crystal; symmetry; case; functional; remark; substitution energy [eV]
NbSe2; P63/mmc; Ru substituting for Nb (site 2 of 2), 1 in 16; r2SCAN+SOC; doubtful: it includes the strain energy of another functional's geometry; 1.13